DFT results

* H3O⁺-assisted cleavage of the Si–N bond of Si(NH2)3-N(SiH3)2 (a Si3N4 model cluster) by H3PO4 in water, 3 more waters included explicitly, 1 mol dm⁻³ etchant with its components already associated, proceeds associatively: ωB97M-V/C-PCM//B3LYP-D4 (remark: this method missed its lab check; probably overstates the barrier, as another protonated group would leave first; ωB97M-V's Si-N barriers are far below those from measured etch rates) ΔG‡(25 °C, largest rise from reactants or any earlier minimum) 73.2 kJ/mol, decadic logarithm of the Eyring–Polanyi rate per bond in s⁻¹ at 25 °C with the pre-formed etchant complex at 1 mol dm⁻³ 0.0
* P21/c ZrO2 with 3.12% of the cations replaced by Sr, charge-balanced by O vacancies at 1.56% site concentration, ε_xx = ε_yy = -3% referred to the polar phase's (001) plane, this phase's own lowest-energy orientation, one SQS realization, Zr31SrO63: r²SCAN (remark: not checked against measurements) mean static dielectric constant at fixed strain 19.1, static ε^S_33 in the film frame, long axis along the normal and twofold axis in the plane 16.5, average high-frequency dielectric constant ε_∞ 4.84, lowest eigenvalue of the clamped static dielectric tensor 16.2, middle eigenvalue of the static dielectric tensor at fixed strain 20.1, largest principal static dielectric constant at fixed strain 20.9